Q: What does r2SCAN give for HfIn2MgO6 (R-3)?
A: The E_f is -2.62 eV atom⁻¹.

Q: What does r2SCAN-L give for GeH6Sr (Fm-3m)?
A: The E_f is 0.04 eV atom⁻¹.